Calculated properties

- CaZnPCl (P63mc, #186): HSE06 calculated band gap 2.44 eV
- Rb3In3Te4I4 (P222, #16): r2SCAN calculated band gap 1.56 eV
- Cu3TaPdTe4 (P-42m): HSE06 calculated band gap 1.19 eV
- Tl3HgBr5 (I4/mcm, #140): HSE06 calculated band gap 2.55 eV
- YbGa3 (Pm-3m, #221): r2SCAN calculated band gap 0.00 eV
- NaScS2 (Fd-3m, #227): HSE06 calculated band gap 2.58 eV
- ZnGeS2 (Pnma, #62): HSE06 calculated band gap 2.10 eV
- LiBiOI2 (P4/nmm, #129): rev-vdW-DF2 calculated band gap 1.29 eV